First-principles data

Calculations on Ca₃Cu₃(AsO₄)₄ (P2₁/c) with r2SCAN and HSE06 yield a band center of the strongest IR absorption of 792 cm^-1, an integrated IR intensity (strongest peak) of 964 km/mol, a total integrated IR intensity of 14082 km/mol and a frequency of the highest polar LO mode of 936 cm^-1.